First-principles data

| Crystal | Symmetry | Theory | Result |
|---|---|---|---|
| La-Ru-In compound La₄RuIn | F4̄3m, no. 216 | r²SCAN | electrons per atom (filled shells, In 5s) 1.2; band centre from the Fermi level (filled shells, In 5s) -5.42 eV; electrons per atom (filled shells, In 5p) 2.1; band centre from the Fermi level (filled shells, In 5p) -1.83 eV |
| Ba6Te3SI2 | C2/m | r2SCAN+rVV10 | electrons per atom (filled shells, S 3p) 5.4; band centre from the Fermi level (filled shells, S 3p) -3.87 eV; electrons per atom (filled shells, I 5p) 5.7; band centre from the Fermi level (filled shells, I 5p) -5.65 eV |
| cerium gold silicide (CeAu₄Si₂) | Cmmm, no. 65 | r²SCAN | electrons per atom (filled shells, Si 3p) 3.0; band centre from the Fermi level (filled shells, Si 3p) -4.23 eV |
| francium zinc phosphide (FrZn₄P₃) | P4/mmm, no. 123 | r²SCAN | electrons per atom (filled shells, Zn 3d) 10; band centre from the valence band top (filled shells, Zn 3d) -7.38 eV; electrons per atom (filled shells, P 3p) 4.7; band centre from the valence band top (filled shells, P 3p) -2.79 eV |
| MnRu5Al6 | Immm | r²SCAN | electrons per atom (filled shells, Mn 3d) 5.6; band centre from the Fermi level (filled shells, Mn 3d) -2.84 eV; electrons per atom (filled shells, Ru 4d) 7.7; band centre from the Fermi level (filled shells, Ru 4d) -2.18 eV; electrons per atom (filled shells, Al 3p) 2.0; band centre from the Fermi level (filled shells, Al 3p) -3.77 eV |
| Ge1 Se1 Th2 | R3̄m, no. 166 | r2SCAN+rVV10 | electrons per atom (filled shells, Ge 4p) 2.9; band centre from the Fermi level (filled shells, Ge 4p) -2.11 eV; electrons per atom (filled shells, Se 4p) 4.3; band centre from the Fermi level (filled shells, Se 4p) -4.84 eV |
| Cl1 O9 Re1 S2 | P1̄, no. 2 | r2SCAN+rVV10 | electrons per atom (filled shells, Re 5d) 4.0; band centre from the valence band top (filled shells, Re 5d) -4.52 eV; electrons per atom (filled shells, S 3p) 1.4; band centre from the valence band top (filled shells, S 3p) -6.14 eV; electrons per atom (filled shells, Cl 3p) 5.1; band centre from the valence band top (filled shells, Cl 3p) -1.33 eV |
| F1 O4 Sb3 | Cc, no. 9 | r2SCAN+rVV10 | electrons per atom (filled shells, Sb 5s) 1.5; band centre from the valence band top (filled shells, Sb 5s) -6.04 eV; electrons per atom (filled shells, Sb 5p) 1.5; band centre from the valence band top (filled shells, Sb 5p) -3.73 eV; electrons per atom (filled shells, O 2p) 5.0; band centre from the valence band top (filled shells, O 2p) -3.35 eV |
| Ti4Rh5In | P4/mmm | r²SCAN | electrons per atom (filled shells, Ti 3d) 2.7; band centre from the Fermi level (filled shells, Ti 3d) -2.86 eV; electrons per atom (filled shells, Rh 4d) 8.3; band centre from the Fermi level (filled shells, Rh 4d) -3.43 eV; electrons per atom (filled shells, In 5s) 1.0; band centre from the Fermi level (filled shells, In 5s) -6.93 eV |
| zirconium zinc aluminum carbide (Zr₄ZnAlC₂) | P6̄m2, no. 187 | r²SCAN | electrons per atom (filled shells, C 2p) 3.3; band centre from the Fermi level (filled shells, C 2p) -3.03 eV |
| La-Y-Fe-Sn compound La₂YFeSn | P4/mmm, no. 123 | r²SCAN | electrons per atom (filled shells, La 5d) 2.4; band centre from the Fermi level (filled shells, La 5d) -1.85 eV; electrons per atom (filled shells, La 4f) 0.3; band centre from the Fermi level (filled shells, La 4f) -1.14 eV; electrons per atom (filled shells, Y 4d) 1.8; band centre from the Fermi level (filled shells, Y 4d) -1.58 eV |
| SrAg2InGe | Imm2 | r²SCAN | electrons per atom (filled shells, Ag 4d) 9.8; band centre from the Fermi level (filled shells, Ag 4d) -5.01 eV; electrons per atom (filled shells, In 5s) 1.3; band centre from the Fermi level (filled shells, In 5s) -5.53 eV; electrons per atom (filled shells, In 5p) 2.4; band centre from the Fermi level (filled shells, In 5p) -2.85 eV |
| La3BiO | Pm-3m | r2SCAN+rVV10 | electrons per atom (filled shells, Bi 6p) 3.5; band centre from the Fermi level (filled shells, Bi 6p) -3.00 eV; electrons per atom (filled shells, O 2p) 4.6; band centre from the Fermi level (filled shells, O 2p) -5.50 eV |
| Ti4Co2In5 | P2/m | r²SCAN | electrons per atom (filled shells, In 5p) 2.3; band centre from the Fermi level (filled shells, In 5p) -3.25 eV |
| C₁₀H₄Br₄N₂ | P1̄, no. 2 | r2SCAN+rVV10 | electrons per atom (filled shells, C 2p) 2.6; band centre from the valence band top (filled shells, C 2p) -4.93 eV; electrons per atom (filled shells, H 1s) 0.7; band centre from the valence band top (filled shells, H 1s) -5.60 eV; electrons per atom (filled shells, N 2p) 3.6; band centre from the valence band top (filled shells, N 2p) -3.46 eV |
| Zn-Ga-Al compound ZnGaAl | I4mm, no. 107 | r²SCAN | electrons per atom (filled shells, Zn 3d) 9.9; band centre from the Fermi level (filled shells, Zn 3d) -7.93 eV; electrons per atom (filled shells, Ga 4s) 1.3; band centre from the Fermi level (filled shells, Ga 4s) -5.86 eV; electrons per atom (filled shells, Ga 4p) 2.3; band centre from the Fermi level (filled shells, Ga 4p) -4.47 eV |